[mBEEF] Ga3AlP3Sb (Pmm2), neutral P-on-Sb antisite, 32-atom cell, from the pure elements (remark: doubtful: it includes the strain energy of another functional's geometry): E_form = -0.8 eV
[r2SCAN] MgPd4In3 (I4/mmm), neutral Pd-on-Mg antisite, 32-atom cell, from the pure elements: E_form = 0.9 eV
[PBEsol] Hg3S2F2 (I213), neutral Hg vacancy, 28-atom cell, from the pure elements (remark: doubtful: the cell, or its vacuum, may be too small for this result): E_form = 1.6 eV
[r2SCAN] BiGeSbTe4 (P2, No. 3), neutral native Sb interstitial (Sb_i), 28-atom cell, from the pure elements: E_form = 0.1 eV